Simulation summary

According to r2SCAN shifted to the HSE06 gap, monoclinic NbSbO4 (space group Cm, no. 8) has a n∞ of 2.11, an optical dielectric constant of 4.47, a real part of the complex refractive index at 589 nm of 2.18, a Δn(λ → ∞) of 0.096, a birefringence Δn at 589 nm of 0.111 and an Abbe number Vd of 24. In experiments on NbSbO4 (stibiocolumbite, Pna21), the refractive index is 2.4588 (at 589 nm, greatest principal value, natural mineral, may contain Ta).
According to r2SCAN, tetragonal BiZrGe2O8 (space group I-4m2, no. 119) has a main component Vzz of the EFG tensor at Bi of 10.5 ×10²¹ V/m², an electric field gradient asymmetry η at the bismuth nucleus of 0.00, a magnitude of CQ(Bi) of 107 MHz, a maximum bismuth nuclear quadrupole resonance (NQR) frequency of 17.8 MHz, a main component Vzz of the EFG tensor at Zr of 2.69 ×10²¹ V/m² and an electric field gradient asymmetry η at the zirconium nucleus of 0.00.
At the r2SCAN level, ZrAuGaSn (space group Pmmm) shows a ρλ along the worst axis of 17.5 ×10⁻¹⁶ Ω m².
At the r2SCAN level, Y11Mg9Ag4 (space group Cmmm) shows a N(EF) of 0.90 per eV per atom.